Computed values

compound & symmetry & functional & remark & highest phonon wavenumber at q = 0 (without LO–TO splitting) [1/cm] \\
\hline
Ni$_{3}$CuAl$_{2}$ & P3m1 & MACE-MPA-0 (machine-learned potential) & without LO-TO splitting & 335 \\
LaCoAl6 & P4/mmm & PBEsol & without LO-TO splitting & 424 \\
MgCdBeSnS$_{4}$ & I$\bar{4}$ & PET-OMat-S (machine-learned potential) & without LO-TO splitting & 469 \\
CsInHgSe$_{2}$ & Cmme & MACE-MPA-0 (machine-learned potential) & without LO-TO splitting & 148 \\